Simulation summary

## Ba2ScSbO6 [Fm-3m], temperature: 300
Boltzmann equation in r2SCAN results
directionally averaged lattice thermal conductivity κ_L at 300 K from the r2SCAN phonon BTE: 9.28 W/m·K
lattice thermal conductivity along the least conductive direction at 300 K (BTE, r2SCAN): 9.28 W/m·K
max-to-min anisotropy ratio of the phonon thermal conductivity at 300 K from r²SCAN BTE calculations: 1.00
mean phonon Γ/ω at 300 K (r2SCAN BTE): 1.43 %
proportion of κ_L due to wave-like phonon tunnelling at 300 K (Boltzmann equation, r2SCAN): 3.22 %

## Zr10Co9CuSn2Bi8 [P-4], temperature: 300
Boltzmann equation in r2SCAN results
directionally averaged lattice thermal conductivity κ_L at 300 K from the r2SCAN phonon BTE: 9.64 W/m·K
lattice thermal conductivity along the least conductive direction at 300 K (BTE, r2SCAN): 8.78 W/m·K
max-to-min anisotropy ratio of the phonon thermal conductivity at 300 K from r²SCAN BTE calculations: 1.29
mean phonon Γ/ω at 300 K (r2SCAN BTE): 0.57 %